Simulation summary

tetragonal NaLiPo (P4/nmm)
functional: DFT-LDA
theoretical largest spacing between adjacent energy levels near the Fermi level: 1.099 eV
theoretical ε(lowest unoccupied) − ε(highest occupied): 1.099 eV

orthorhombic TaVO5 (Pnma), Cd at the vanadium position, 1 in 4
functional: HSE06 hybrid DFT
theoretical largest spacing between adjacent energy levels near the Fermi level: 1.977 eV
theoretical ε(lowest unoccupied) − ε(highest occupied): 1.977 eV
net spin magnetization integrated over the cell: 3 μB
maximum spin magnetic moment on a single atom: 1.121 μB

Cd3HgZn4S8 (Pm), neutral F interstitial, 32-atom cell
functional: r2SCAN+SOC
theoretical largest spacing between adjacent energy levels near the Fermi level: 1.635 eV
theoretical ε(lowest unoccupied) − ε(highest occupied): 0.000 eV

orthorhombic tellurium(IV) oxide (TeO2) (Ima2), S at the O position (site 2 of 3), 1 in 32
functional: HSE06 hybrid DFT
theoretical largest spacing between adjacent energy levels near the Fermi level: 3.341 eV
theoretical ε(lowest unoccupied) − ε(highest occupied): 3.341 eV
experiment: undoped TeO2 (amorphous): optical gap 3.44 eV

Be4CdZn3Te8 (P3m1)
functional: DD-RSH-CAM
theoretical largest spacing between adjacent energy levels near the Fermi level: 2.414 eV
theoretical ε(lowest unoccupied) − ε(highest occupied): 2.414 eV

MgCd4S3Se2 (Cm), Li substituting for Cd (next to 4 Se), 1 in 12
functional: HSE06 hybrid DFT
theoretical largest spacing between adjacent energy levels near the Fermi level: 1.866 eV
theoretical ε(lowest unoccupied) − ε(highest occupied): 0.000 eV

orthorhombic Cd2GeAs4 (Pnma), Sb at the Cd position, 1 in 8
functional: HSE06 hybrid DFT
theoretical largest spacing between adjacent energy levels near the Fermi level: 0.212 eV
theoretical ε(lowest unoccupied) − ε(highest occupied): 0.000 eV

pyrite-type SnO2 (Pa-3)
functional: DD-RSH-CAM
theoretical largest spacing between adjacent energy levels near the Fermi level: 3.602 eV
theoretical ε(lowest unoccupied) − ε(highest occupied): 3.602 eV
experiment: SnO2 (phase not stated): band gap 3.5 eV (approximate value, undoped n-type)

trigonal Ba3Ti2MnO9 (P-3m1), neutral Ba vacancy defect (site 2 of 2), 30-atom cell
functional: BLYP
theoretical largest spacing between adjacent energy levels near the Fermi level: 0.785 eV
theoretical ε(lowest unoccupied) − ε(highest occupied): 0.000 eV

tetragonal MgCdGe2P4 (I-4), Se at the P position, 1 in 16
functional: HSE06 hybrid DFT
theoretical largest spacing between adjacent energy levels near the Fermi level: 1.441 eV
theoretical ε(lowest unoccupied) − ε(highest occupied): 0.000 eV

trigonal CsTiO6I (P312), neutral Ar interstitial defect, 27-atom cell
functional: HSE06 hybrid DFT
theoretical largest spacing between adjacent energy levels near the Fermi level: 3.764 eV
theoretical ε(lowest unoccupied) − ε(highest occupied): 3.764 eV

trigonal PoSbBr (P3m1), Bi at the Po position, 1 in 9
functional: TASK
theoretical largest spacing between adjacent energy levels near the Fermi level: 0.767 eV
theoretical ε(lowest unoccupied) − ε(highest occupied): 0.000 eV